DFT results

Formula; Symmetry; Case; Functional; Remark; Result; expt.
B2 Mg1 O4; #15; -; G0W0 with the Bethe-Salpeter equation (from r2SCAN); estimated for the indirect exciton, with the direct one at 9.93 eV; theoretical optical gap by G0W0 and the Bethe-Salpeter equation 9.68 eV; -
Cu3CdSbS5; P63/mmc; -; r2SCAN+rVV10; -; magnetic moment 0.0 μB/atom; -
Zr2Ge; I4/mcm; -; HSE06; -; "bulk modulus in HSE06 131 GPa; shear modulus in HSE06 95 GPa; Young's modulus in HSE06 230 GPa"; -
C3 Sn1 Sr2; #12; -; r2SCAN+rVV10; -; magnetic moment 0.0 μB/atom; -
Sc2In2N3; P-3m1; no spin; r2SCAN; -; formation energy -1.2 eV/atom; -
Ni4 O8 Sr1; #166; -; r2SCAN+U; -; formation energy -1.3 eV/atom; -
LiMnOsTcO6; C2; -; r2SCAN+U; -; "shear modulus 73 GPa; Young's modulus 189 GPa"; -
Ge2 La2 Pt1; #92; -; r2SCAN; -; formation energy -1.1 eV/atom; -
Ti4CO2; Pmmm; no spin; r2SCAN+rVV10; -; "density 5.16 g/cm³; cohesive energy 6.68 eV/atom; states at Fermi level 0.451 per eV per atom"; -
F1 Nb1 O2; #166; -; r2SCAN, harmonic; -; "lowest optical phonon at Γ (negative if imaginary) by r2SCAN -51 cm⁻¹; highest phonon at Γ without the LO shift by r2SCAN 1026 cm⁻¹; lowest phonon among the waves that double the cell (negative if imaginary) by r2SCAN -60 cm⁻¹; most imaginary phonon (negative, or 0 if there is none) by r2SCAN -60 cm⁻¹; top of the phonon spectrum by r2SCAN 1037 cm⁻¹"; -
As2 Sn1 V1; #12; -; r2SCAN+rVV10; -; volume 20 Å³/atom; -
CaTi2Te5; P4/mmm; -; r2SCAN; the magnetic order is undecided; magnetic moment 0.3 μB/atom; -
YBiHfO5; P21/c; no spin; r2SCAN+rVV10; -; "density 8.13 g/cm³; cohesive energy 6.59 eV/atom"; -
Co1 Ga2 O6 Pt1; #166; -; r2SCAN+U; -; "largest atomic moment 2.63 μB; magnetisation 0.00 T; size of the spin polarisation at Fermi level 0.00 %; lead of parallel spins over the best other order -6 meV per magnetic atom"; -
ZrSiTe4; Cmc21; -; HSE06; -; theoretical band gap 0.8 eV; -
Al2 O3; #10; -; HSE06; -; theoretical least direct gap 6.30 eV; Al2 O3 (α, R-3c): band gap 8.7 eV (single crystal)
MgVMo3N6; P-6c2; (11-22) surface; PBEsol; -; work function 4.5 eV; -
CoRuO4; I41md; -; a test of r2SCAN+U's magnetic order (no splitting calculated); not an altermagnet; mean altermagnetic splitting in HSE06 0.000 eV; -
C2 Co1 Li1 Y2; #136; -; r2SCAN; -; bulk modulus 100 GPa; -
Ag1 F6 K1 Ni1(100); #216; -; r2SCAN+U; -; work function 7.1 eV; -
VFeRhGa; F-43m; double counting: fixed, bands: r2scan, kelvin: 600; r2SCAN+DMFT at 600 K with a fixed double counting; -; magnetic ions' share of the states at the poorer edge of the gap by DMFT, taken as 0 if there is no gap or a wide band sets it 0.00 %; -
Mn3 O5 Y1; #160; -; r2SCAN; -; magnetic moment 0.0 μB/atom; -
Sb1 Sn2 Tl1; #59; start: HSE06; G₀W₀@HSE06 with spin-orbit coupling; -; "margin of the class by G0W0 0.41 eV; inversion energy by G0W0 (negative if inverted) -1.32 eV; lasting inversion energy by G0W0 -0.41 eV"; -
Ca2 Ge1 P4 Pt1; #1; -; r2SCAN; -; formation energy -0.8 eV/atom; -
Cu2 O6 Ru1 Zr1; #10; -; r2SCAN; -; "density 5.76 g/cm³; energy above competing phases 163 meV/atom; cohesive energy 5.31 eV/atom; states at Fermi level 0.35 per eV per atom"; -
C28H26O4N8S14; #2; -; HSE06+D3; -; magnetic moment 0.0 μB/atom; -
CaMo4Au2; Imma; -; r2SCAN; -; "density 10.72 g/cm³; energy above competing phases 92 meV/atom; cohesive energy 4.73 eV/atom; states at Fermi level 0.50 per eV per atom"; -
Ba2 O3 Sn1; #147; -; r2SCAN; -; volume 21 Å³/atom; -
C3 Hf2 Mo2; #12; -; PBEsol+DMFT at 600 K with a fixed double counting, paramagnetic; -; "paramagnet's gap by DMFT 0.0 eV; mass enhancement by DMFT 1.09; electronic heat capacity coefficient γ by DMFT, per formula unit 7.5 mJ/(mol K²); largest instantaneous local moment along one axis by DMFT 1.74 μB; paramagnet's largest lasting local moment along one axis by DMFT 0.11 μB"; -
Nb1 Se3 V2; #63; -; r2SCAN+rVV10; -; formation energy -0.9 eV/atom; -
Ba1 Cu1 Fe1 O5 Tm1(101); #99; -; r2SCAN+U; -; surface energy 1.1 J/m2; -
Cl6 Cs2 Mn1 Tl1; #225; -; r2SCAN+rVV10; -; bulk modulus 28 GPa; -